Computed values

ZrVN2 (R-3m) was studied in GGA-PBEsol, where its Debye temperature from elastic wave velocities equals 744.0 K.
Within GGA-PBEsol, trigonal BeZnS$_2$ (P3m1) is found to have a Debye temperature from elastic wave velocities of 466.4 K.
Within GGA-PBEsol, tetragonal Rh$_3$Ag (P4/mmm) is found to have a Debye temperature from elastic wave velocities of 409.3 K.
Sr4Se3O (Pm-3m) was studied in GGA-PBEsol, where its Debye temperature from elastic wave velocities equals 292.1 K.
orthorhombic indium metal (Cmce) was studied in PET-OMAD-S (machine-learned potential), where its Debye temperature from elastic wave velocities equals 154.5 K. In experiments on In (tetragonal, I4/mmm), the Debye temperature is 109 K (approximate).
Within GGA-PBEsol, tetragonal ordered Ga$_{0.5}$Al$_{0.5}$P (P$\bar{4}$m2) is found to have a Debye temperature from elastic wave velocities of 472.2 K.
tetragonal Sc$_2$GaN$_3$ (I4/mmm) was studied in GGA-PBEsol, where its Debye temperature from elastic wave velocities equals 787.1 K.
cubic Ba$_3$CdO$_4$ (Pm$\bar{3}$m) was studied in PBE+D3, where its Debye temperature from elastic wave velocities equals 307.5 K.
Within PET-OMAD-S (machine-learned potential), cubic zinc monoselenide (Fm$\bar{3}$m) is found to have a Debye temperature from elastic wave velocities of 299.8 K. As measured, ZnSe (F-43m) has a Debye temperature of 276 K.
Within PET-OMAD-S (machine-learned potential), orthorhombic InGaAlAs$_3$ (Imm2) is found to have a Debye temperature from elastic wave velocities of 283.6 K.
Within GGA-PBEsol, SrMg2N2 (P-3m1) is found to have a Debye temperature from elastic wave velocities of 596.4 K.
Within PBE+D3, tetragonal ordered Mg$_{0.5}$Hg$_{0.5}$S (P$\bar{4}$m2) is found to have a Debye temperature from elastic wave velocities of 198.4 K.